Calculated properties

RPBE on rescaled r²SCAN geometries gives a free-standing 0.67 nm thick (111) film of Nb [Im-3m] (7 atomic layers) (remark: this method missed its lab check on elements' work functions) a workfunction ϕ of 3.44 eV.